Compound  Symmetry  Functional  Remark  Formation energy [eV atom⁻¹]
AlPdMg2  P63/mmc  MS-PBEl  doubtful: it includes the strain energy of another functional's geometry  -0.5